| crystal | case | functional | result |
|---|---|---|---|
| gaseous VO⁺ | triplet, cation of: vanadium monoxide | ωB97X-D3(BJ) | R_V–O 1.521 Å |
| gaseous V(O)Me3 | name: trimethyloxovanadium | ωB97X-D3(BJ) | R_V–O 1.551 Å; V–C distance (center to ligand) 2.002 Å; θ(C–V–C) 111 deg; C–V–O interatomic angle 108 deg |
| gaseous VOBr3⁻ | doublet, anion of: tribromooxovanadium | ωB97X-D3(BJ) | R_V–O 1.554 Å; V–Br distance (center to ligand) 2.406 Å; minimum bond angle θ(Br–V–Br) 104 deg; maximum Br-V-Br angle 114 deg; Br-V-O bond angle (min.) 106 deg; ∠(Br–V–O)_max 113 deg |
| gaseous V(OMe) | name: methoxovanadium | ωB97X-D3(BJ) | R_V–O 1.804 Å |
| third intermediate in the aqueous cleavage of the V-O bond of VO(OH)2-OVO(OH)2 (a cluster model of V2O5) by H2O2 (keeping its O-O bond) | 3 further explicit waters, etchant at 1 mol/L, a path on which the metal first binds the new group; at this point: with the bond whole and a new group other than water on the metal | B3LYP-D4/C-PCM | V–O(leaving group) distance 1.854 Å |
| gaseous V(OH)4⁻ | triplet, anion of: tetrahydroxovanadium | ωB97X-D3(BJ) | V–O distance (center to ligand) 1.902 Å; minimum bond angle θ(O–V–O) 104 deg; maximum O-V-O angle 121 deg |
| gaseous VOCl2⁻ | triplet, anion of: dichlorooxovanadium | ωB97X-D3(BJ) | R_V–O 1.594 Å; V–Cl distance (center to ligand) 2.310 Å; θ(Cl–V–Cl) 118 deg; Cl–V–O interatomic angle 121 deg |
| gaseous VOF3 | - | PBE0-D3(BJ) | r(V-O) between the central atom and the ligand 1.541 Å; r(V-F) between the central atom and the ligand 1.713 Å; IAO partial charge of the central V atom 1.70 e; QTAIM atomic charge q(V) at the central atom 2.41 e |
| gaseous VO⁻ | triplet, anion of: vanadium monoxide | ωB97X-D3(BJ) | R_V–O 1.595 Å |
| second activated complex formed as H3PO4 splits the vanadium–oxygen bond of VO(OH)2-OVO(OH)2 (a cluster mimicking V2O5) in aqueous solution | 3 further explicit waters, etchant at 1 mol/L, a path on which the metal first binds the new group; at this point: H transfer | B3LYP-D4/C-PCM | V–O(leaving group) distance 2.005 Å; imaginary frequency magnitude 878 cm⁻¹ |